Q: What does harmonic transition-state theory on RPBE//rev-vdW-DF2 give for the reaction SiCl4* → SiCl3* + Cl* on Si-terminated Mo5Si3(110) (remark: the reactant is unbound in this method, so this means little)?
A: The log10 of the forward rate constant in s⁻¹ at 200 °C is 3.2, the log10 of the forward rate constant in s⁻¹ at 300 °C is 4.8 and the log10 of the forward rate constant in s⁻¹ at 400 °C is 5.9.

Q: What does vdW-DF2 give for RuO4 on TiN(111) with the next N layer replaced by a full layer of O (molecular adsorbate, areal density 1.08 nm⁻²) (remark: not checked against measurements; an idealized termination; a bond of the surface opens)?
A: The Ead (negative values indicate attraction to the surface) is -4.31 eV.

Task: estimate the harmonic transition-state theory on r2SCAN+rVV10//rev-vdW-DF2 result for the reaction CH3CHCH2* → CH2CHCH2* + H* on Rh(111) (remark: the same calculation in rev-vdW-DF2 missed its lab check on barriers; the slab's lower magnetic state isn't used).
Answer: log10 of the forward rate constant in s⁻¹ at 200 °C 10.1, log10 of the forward rate constant in s⁻¹ at 300 °C 10.5, log10 of the forward rate constant in s⁻¹ at 400 °C 10.8, log10 of the reverse rate constant in s⁻¹ at 300 °C, per site at unit coverages 5.8 and log10 of the reactive sticking coefficient at 300 °C 0.0

Task: estimate the RPBE result for H2O2 adsorbed on bare Mo(110) (coverage 0.89 per nm², reacted: split into 2 × OH (on Mo), 1 O-O bond opened) (remark: the same calculation in r2SCAN+rVV10 missed its lab check).
Answer: energy of reactive adsorption from the gas phase, negative for exothermic adsorption -5.33 eV

Task: estimate the r2SCAN on HSE06 geometries result for Mn substituting for Hf (Mn_Hf) in monoclinic hafnium(IV) oxide (charge +2, spin 5/2, about C1 symmetry, nucleus: O with 1 Mn at 1.88 Å and 3 Hf at 2.18 to 2.31 Å, 1.88 Å from the atom with the most spin) (remark: in a test radical the isotropic part was over 25% off the all-electron value).
Answer: isotropic part of the ¹⁷O hyperfine tensor 0.42 MHz and ¹⁷O axial hyperfine parameter b with A∥ = a + 2b 2.00 MHz

Q: What does r²SCAN give for the (11-21)[1-100] symmetric tilt grain boundary in hcp Zr (remark: not checked against measurements; r2SCAN puts another bulk phase lower)?
A: The W_sep (work of separation) is 3.42 J/m^2.

Q: What does HSE06-D3//r2SCAN+rVV10 give for O2 adsorbed on amorphous Al2O3 with 7.2 F per nm² (coverage 0.90 per nm², intact) (remark: not checked against measurements; one small patch, and a learned potential made the glass; the surface is metastable, as it has a lower form)?
A: The Ead (negative values indicate attraction to the surface) is -0.19 eV.

Q: What does harmonic transition-state theory on optB88-vdW//rev-vdW-DF2 give for the bond scission of adsorbed NH2NH that gives NHNH* and H* on ruthenium (0001) (remark: the same calculation in rev-vdW-DF2 missed its lab check on barriers)?
A: The log10 of the forward rate constant in s⁻¹ at 200 °C is 2.6, the log10 of the forward rate constant in s⁻¹ at 300 °C is 4.6, the log10 of the forward rate constant in s⁻¹ at 400 °C is 6.0 and the log10 of the reverse rate constant in s⁻¹ at 300 °C, per site at unit coverages is 3.3.

Q: What does r²SCAN give for O_i in amorphous InGaZnO4 generated with a cooling rate of 3 K/ps (at a site where it rests at charge 0 as a peroxide ion, with O bonded to In at 2.19 Å, In at 2.22 Å, Zn at 2.26 Å, and O bonded to Ga at 2.10 Å, Zn at 2.11 Å) (remark: a learned potential made the glass; not checked against measurements, and a related check on crystals missed; a single hole may be bound too weakly; one site in one model)?
A: The effective correlation energy U_eff is -0.19 eV.

Q: What does r2SCAN+rVV10//rev-vdW-DF2 give for the reaction CH2N* → CH2* + N* on Si-terminated Mo3Si(110) (remark: the same calculation in rev-vdW-DF2 missed its lab check)?
A: The ETS − EIS, with the adsorbed reactant as initial state is 1.51 eV.

Q: What does PW6B95-D3(BJ)//ωB97X-D3(BJ) give for the product complex of the gas-phase protolysis Ni(CH2CHCH2)Cp + CH3OH → Ni(CH3O)Cp + CH3CHCH2 (multiplicity: singlet) (remark: not checked against measurements)?
A: The enthalpy at 298 K with respect to the infinitely separated reactants is 0.8 kJ/mol.

Q: What does CCSD(T)//PBE0-D3(BJ) give for the gas-phase reaction Ca(dmap)2 → Ca(dmap) + dmap (dmap: 1-dimethylamino-2-propoxo) (remark: not checked against measurements)?
A: The BDE_298 is 477.2 kJ/mol.